Within PBEsol ΔSCF on r2SCAN+rVV10 geometries, a surface Mo atom (bonded to O and 10 Mo, and to Cl of the adsorbate; 1.1 Å below the adsorbate-free surface's top heavy atom; one of 5 alike) beside reacted MoCl5 (split into Cl4Mo (on Mo and O) and Cl (on Mo)) on Mo(110) slab with a p(2×1) array of O adatoms in threefold-coordinated hollows (½ monolayer) (adsorbate coverage of 0.89 per nm²) (remark: its lab check passed, but had no case like this; other products may be lower) is found to have a Mo 3d5/2 core-electron binding energy (CEBE) from EF on a scale anchored to one measured line of 228.06 eV and a Mo 3d5/2 core-level shift with respect to the substrate line of 0.17 eV.